Calculations on the (100) surface of Na2SnS2 (space group Pbcn) with r2SCAN+rVV10 yield an ionization energy of 4.4 eV. With r2SCAN, we obtain for a (0001) slab of aluminum arsenite (AlAsO3) (space group R-3, No. 148) an ionization energy of 6.0 eV. With r2SCAN, we obtain for the (101) surface of SrTi(AsO4)2 (space group C2/m) an ionization energy of 7.5 eV. Calculations on Ag2TcCl6 (0001) (space group R-3, No. 148) with r2SCAN+rVV10 yield an ionization energy of 7.0 eV. With r2SCAN+rVV10, we obtain for LaMoO4 (010) (space group P2_1/c, No. 14) an ionization energy of 4.4 eV. Calculations on LiCaMgSiN3 (11-2) (space group C2/m, No. 12) with r2SCAN yield an ionization energy of 3.4 eV. With r2SCAN, we obtain for CdSb2O6 (0001) (space group P-31m, No. 162) an ionization energy of 7.3 eV. Calculations on SrCaNi(PO4)2 (01-1) (space group P-1, No. 2) with r2SCAN+U yield an ionization energy of 6.7 eV. Calculations on Na2Ti2As2O (001) (space group I4/mmm, No. 139) with r2SCAN yield an ionization energy of 2.5 eV. Calculations on the (10-10) surface of BaBPO5 (space group P3221) with r2SCAN yield an ionization energy of 6.7 eV. Calculations on Ca3Ga2Sn2SiO12 (110) (space group I4_1/acd, No. 142) with r2SCAN yield an ionization energy of 5.5 eV. Calculations on a (0001) slab of strontium orthoborate (Sr3(BO3)2) (space group R-3c, No. 167) with r2SCAN yield an ionization energy of 4.7 eV. With r2SCAN, we obtain for Ba2SrTi2O7 (010) (space group Fmm2, No. 42) an ionization energy of 3.4 eV. With r2SCAN, we obtain for the (110) surface of La3Al5O12 (space group Ia-3d) an ionization energy of 6.1 eV. Calculations on Sr4V4O11 (001) (space group C2, No. 5) with r2SCAN yield an ionization energy of 3.1 eV. Calculations on SrLaMgNbO6 (010) (space group Pc, No. 7) with r2SCAN yield an ionization energy of 6.5 eV.